## Tl2ClI in Amm2
PBEsol results
longest Cl–X distance (X = first-shell neighbor): 2.920 angstrom

## Li2SbOF5 in P31, under biaxial strain of -1.6% in the (0001) plane
PBE results
V/N: 11.2 A^3/atom

## double perovskite RuNiGd2O6
PBE+U results
net magnetization: 0.00 μB/atom

## YbMg2SbBi in P3m1, -0.75% axial strain in the [0001] direction
HSE06 results
remark: 4f levels left out
computed min. direct gap: 1.444 eV

## GaYGe in P-62m
AM05 results
remark: doubtful
average DOS within approximately ±0.2 eV of the Fermi level: 0.347 states/eV per atom

## WSiO4 in F-43m, 1.5 GPa
MACE-MPA-0 (machine-learned potential) results
V/N: 23.2 A^3/atom

## Sc2Ge2Te5 in P-3m1
SevenNet-l3i5 (machine-learned potential) results
remark: doubtful: it includes the strain energy of another functional's geometry
E_form: -0.67 eV atom⁻¹

## AlScYN3 in Imm2, under biaxial strain of +1.2% in the (001) plane
PBEsol results
remark: doubtful
electron effective mass: 0.29 mₑ